1T-SnSe$_{2}$, -1% equibiaxial strain in (0001) by r²SCAN+rVV10 => energy relative to the unstrained cell 2.375 meV/atom, mean in-plane stress, positive in tension -1.379 GPa
ordered Sc$_{0.75}$Al$_{0.25}$N in No. 12 by r²SCAN => density 4.229 g/cm³, mean distance to the nearest neighbour 2.134 Å, lattice constant a 9.859 Å, lattice constant b 4.428 Å, lattice constant c 8.746 Å, β of the conventional cell 116.3 °
hexagonal La2O2S in P-3m1, -2.4% uniaxial strain along [0001] by PBEsol => mean transverse strain 0.725 %
ordered Cd$_{0.2}$Hg$_{0.8}$S in No. 160 by MACE-MPA-0 (machine-learned potential) => shear modulus (Hill average) 15.13 GPa, Young's modulus (Hill average) 41.13 GPa, elastic constant C11 70.83 GPa, elastic constant C12 42.31 GPa, elastic constant C13 33.06 GPa, elastic constant C33 81.23 GPa
α-GaN, +2.4% equibiaxial strain in (0001) by PBE => lattice constant a 3.296 Å, lattice constant c 5.190 Å, density 5.694 g/cm³, mean distance to the nearest neighbour 1.981 Å, shortest distance from Ga to its first shell of neighbours 1.981 Å, longest distance from Ga to its first shell of neighbours 2.000 Å [lab value: unstrained GaN (P63mc): density 6.1 g/cm³ (298 K); unstrained GaN (wurtzite, P63mc): a = 3.189, c = 5.185 Å (298 K)]
CsGeI$_{2}$Br in No. 47 by PBEsol => hole mass (harmonic mean over directions) 0.300 m_e
Ti$_{2}$Nb$_{2}$CoRu$_{3}$ in No. 69, -2.25% equibiaxial strain in (100) by rev-vdW-DF2 (remark: doubtful) => density of states within about 0.2 eV of the Fermi level 1.118 states/eV per atom
GaTaC2 in No. 186, same cell size and shape as GaVC2 by PBEsol => calculated band gap 0.2 eV